Computed values

crystal	space group	case	functional	remark	net spin moment [μB per atom]
MgSc3Co2	P4/mmm	-	r2SCAN meta-GGA	doubtful: two programs disagree under PBEsol	0.18
Zr2CrFe3	R-3m	-	HSE06 hybrid DFT	not the ground state	1.53
InMnGaF$_6$	P312	+3% biaxial strain parallel to (0001)	PBEsol0	-	0.56
MnMg$_3$Se$_4$	P$\bar{4}$2m	-	r2SCAN meta-GGA	-	0.00
perovskite YRuO$_3$	-	+2.4% biaxial strain parallel to (010)	MS-PBEl	-	0.20
Sc$_5$Co$_4$Ni	P4/mmm	+2.4% [100] uniaxial strain	HSE06 hybrid DFT	doubtful: the cells may be in different spin or electronic states, so their differences needn't come from the stated change	0.14
MoFe$_4$	Fmmm	-	DFT (PBEsol)	doubtful: it relaxed to a cell whose proportions differ from the given one's by over 8%	1.69
InVO$_2$	R$\bar{3}$m	-	HSE06 hybrid DFT	-	0.50